Simulation summary

[r²SCAN+rVV10] C₁₅H₁₃AgN₈O₃ (space group P1̄, triclinic): mean atomic volume = 10.3 Å^3/atom
[r2SCAN] PdPt₁₂Zn₃ (space group P4/mmm, tetragonal): nearest-neighbour spacing d(Pt–Pt) = 2.74 angstrom, first-neighbor distance r(Pt–Zn) = 2.74 angstrom, first-neighbor distance r(Pd–Pt) = 2.76 angstrom